{"formula": "Ge5C", "sg": "P21", "xc": "optB88-vdW", "remark": "doubtful: it includes the strain energy of another functional's geometry", "enthalpy of formation [eV atom⁻¹]": 0.52}
{"formula": "VCu2Zn", "sg": "P4/mmm", "xc": "PBEsol", "enthalpy of formation [eV atom⁻¹]": 0.00}
{"formula": "ordered GaAs0.8Sb0.2", "sg": "R3m", "xc": "LAK", "remark": "doubtful: it includes the strain energy of another functional's geometry", "enthalpy of formation [eV atom⁻¹]": -0.41}
{"formula": "InSnI3", "sg": "C2/m", "xc": "r2SCAN", "enthalpy of formation [eV atom⁻¹]": -0.66}
{"formula": "FeB-type hafnium monosilicide", "xc": "PBEsol", "enthalpy of formation [eV atom⁻¹]": -0.90, "expt.": "formation enthalpy = -142 kJ/mol, or -0.737 eV/atom (298 K)"}
{"formula": "Mg4SnSiO8", "sg": "P3m1", "xc": "PBEsol", "enthalpy of formation [eV atom⁻¹]": -2.47}
{"formula": "Ni2CuGa", "sg": "P4/mmm", "xc": "PET-OMat-S (machine-learned potential)", "enthalpy of formation [eV atom⁻¹]": -0.27}
{"formula": "K2SrMgBi2", "sg": "P-4m2", "xc": "LDA", "enthalpy of formation [eV atom⁻¹]": -0.66}
{"formula": "TiAgZnGa", "sg": "P4mm", "xc": "LAK", "enthalpy of formation [eV atom⁻¹]": -0.14}
{"formula": "SnSi4O9", "sg": "C2", "xc": "HSE06", "enthalpy of formation [eV atom⁻¹]": -2.56}
{"formula": "V3Pd2", "sg": "I4/mmm", "xc": "LDA", "remark": "doubtful: it includes the strain energy of another functional's geometry", "enthalpy of formation [eV atom⁻¹]": -0.21}
{"formula": "Ga7P2As3Sb2", "sg": "R3m", "xc": "vdW-DF2", "remark": "doubtful: it includes the strain energy of another functional's geometry", "enthalpy of formation [eV atom⁻¹]": -0.20}
{"formula": "BePb2SSe2", "sg": "P-3m1", "xc": "PBEsol", "enthalpy of formation [eV atom⁻¹]": -0.38}
{"formula": "Ca2PdO4", "sg": "Cmmm", "xc": "AM05", "enthalpy of formation [eV atom⁻¹]": -1.92}
{"formula": "Ti2RhNi", "sg": "P4/mmm", "xc": "HSE06", "enthalpy of formation [eV atom⁻¹]": -0.60}
{"formula": "In4SbPBi2", "sg": "I-4", "xc": "PET-MAD-S 1.6+D3(BJ) (machine-learned potential)", "enthalpy of formation [eV atom⁻¹]": -0.14}